GGA-PBEsol run on tetragonal Np₂Pd₂In (P4/mbm, No. 127), Cd_In, substitution level 1/6 (remark: not the ground state) finished: average DOS within approximately ±0.4 eV of the Fermi level = 2.910 states/eV per atom, spin polarization near the Fermi level = 78.03 %, net spin magnetization integrated over the cell = 46.81 Bohr magnetons, largest on-site spin moment = 3.429 Bohr magnetons